First-principles data

CuF8Zn2 [#2] / r2SCAN+rVV10 / ⟨q_Bader⟩(Cu): 1.80 e / ⟨q_Bader⟩(Zn): 1.54 e / ⟨q_Bader⟩(F): -0.61 e
CaIr4Sn6 [I-42m] / r2SCAN meta-GGA / ⟨q_Bader⟩(Ca): 1.44 e / ⟨q_Bader⟩(Ir): -1.21 e / ⟨q_Bader⟩(Sn): 0.57 e
H6Li3Rh [#62] / r2SCAN meta-GGA / ⟨q_Bader⟩(Li): 0.89 e / ⟨q_Bader⟩(Rh): -0.04 e / ⟨q_Bader⟩(H): -0.44 e
Cu9YZr2 [#166] / r2SCAN meta-GGA / ⟨q_Bader⟩(Y): 1.73 e / ⟨q_Bader⟩(Zr): 1.26 e / ⟨q_Bader⟩(Cu): -0.47 e
Sr3GeO5 [I4cm] / r2SCAN meta-GGA / ⟨q_Bader⟩(Sr): 1.60 e / ⟨q_Bader⟩(Ge): 2.36 e / ⟨q_Bader⟩(O): -1.43 e
AgHg2InTe4 [#121] / r2SCAN+rVV10 / ⟨q_Bader⟩(Ag): 0.14 e / ⟨q_Bader⟩(Hg): 0.17 e / ⟨q_Bader⟩(In): 0.83 e / ⟨q_Bader⟩(Te): -0.33 e
Bi2Se3 [#11] / r2SCAN+rVV10 / ⟨q_Bader⟩(Bi): 1.12 e / ⟨q_Bader⟩(Se): -0.75 e
AcCl8RbSn2 [#2] / r2SCAN+rVV10 / ⟨q_Bader⟩(Rb): 0.86 e / ⟨q_Bader⟩(Ac): 2.30 e / ⟨q_Bader⟩(Sn): 1.30 e / ⟨q_Bader⟩(Cl): -0.72 e
C13H16O4 [#4] / r2SCAN+rVV10 / ⟨q_Bader⟩(C): 0.30 e / ⟨q_Bader⟩(H): 0.05 e / ⟨q_Bader⟩(O): -1.19 e
CrIrMnSi [#216] / r2SCAN meta-GGA / ⟨q_Bader⟩(Cr): 0.62 e / ⟨q_Bader⟩(Mn): 0.69 e / ⟨q_Bader⟩(Ir): -1.63 e / ⟨q_Bader⟩(Si): 0.33 e
Cu4Mg2O21V6 [#1] / r2SCAN+U / ⟨q_Bader⟩(Cu): 1.32 e / ⟨q_Bader⟩(Mg): 1.77 e / ⟨q_Bader⟩(V): 2.32 e / ⟨q_Bader⟩(O): -1.08 e
PS3Zr3 [#214] / r2SCAN meta-GGA / ⟨q_Bader⟩(Zr): 1.89 e / ⟨q_Bader⟩(P): -1.94 e / ⟨q_Bader⟩(S): -1.24 e
La2CoCuGa [P21/m] / r2SCAN meta-GGA / ⟨q_Bader⟩(La): 1.20 e / ⟨q_Bader⟩(Co): -0.86 e / ⟨q_Bader⟩(Cu): -0.98 e / ⟨q_Bader⟩(Ga): -0.55 e
In4Sc5Zr [#123] / r2SCAN meta-GGA / ⟨q_Bader⟩(Sc): 1.22 e / ⟨q_Bader⟩(Zr): -1.06 e / ⟨q_Bader⟩(In): -1.26 e
Nb7Se12 [#12] / r2SCAN+rVV10 / ⟨q_Bader⟩(Nb): 1.42 e / ⟨q_Bader⟩(Se): -0.83 e
LiS4SbZr [#74] / r2SCAN meta-GGA / ⟨q_Bader⟩(Li): 0.90 e / ⟨q_Bader⟩(Zr): 2.19 e / ⟨q_Bader⟩(Sb): 1.37 e / ⟨q_Bader⟩(S): -1.11 e
HfMoN [#129] / r2SCAN meta-GGA / ⟨q_Bader⟩(Hf): 2.01 e / ⟨q_Bader⟩(Mo): -0.12 e / ⟨q_Bader⟩(N): -1.88 e
AuCoF5 [#15] / r2SCAN+U / ⟨q_Bader⟩(Co): 1.62 e / ⟨q_Bader⟩(Au): 1.55 e / ⟨q_Bader⟩(F): -0.64 e
PtRhTe3 [R-3m] / r2SCAN+rVV10 / ⟨q_Bader⟩(Pt): -0.38 e / ⟨q_Bader⟩(Rh): -0.22 e / ⟨q_Bader⟩(Te): 0.20 e
Bi7O21TaTi4 [#5] / r2SCAN meta-GGA / ⟨q_Bader⟩(Bi): 2.00 e / ⟨q_Bader⟩(Ti): 2.32 e / ⟨q_Bader⟩(Ta): 2.98 e / ⟨q_Bader⟩(O): -1.25 e
alpha-BeO / r2SCAN meta-GGA / ⟨q_Bader⟩(Be): 1.76 e / ⟨q_Bader⟩(O): -1.76 e
HfTiMnCo [P4mm] / r2SCAN meta-GGA / ⟨q_Bader⟩(Hf): 1.21 e / ⟨q_Bader⟩(Ti): 1.24 e / ⟨q_Bader⟩(Mn): -1.17 e / ⟨q_Bader⟩(Co): -1.29 e
N4Sc3Ta [#65] / r2SCAN meta-GGA / ⟨q_Bader⟩(Sc): 1.79 e / ⟨q_Bader⟩(Ta): 2.21 e / ⟨q_Bader⟩(N): -1.90 e
Ag3BiTe4 [#31] / r2SCAN+rVV10 / ⟨q_Bader⟩(Ag): 0.12 e / ⟨q_Bader⟩(Bi): 0.65 e / ⟨q_Bader⟩(Te): -0.25 e